crystal & system & functional & remark & passivation energy relative to Cl$_2$ molecules (negative if exothermic) with the Fermi level at Si midgap [eV] & energy of the passivation reaction consuming HCl and liberating 1/2 H$_2$, for a Fermi level in the middle of the Si gap (negative values exothermic) [eV] \\
\hline
regular silicon-silicon bond with extra chlorine close to the interface between SiO$_2$ and Si(001) (model 3) & Si side of interface 1, d = 1.6 Å & HISS & one site in one model; the passivant doesn't stay bonded at the defect; the defect moves or rebonds away from this site; its depth differs with its charge; not checked against measurements & -0.28 & 0.74 \\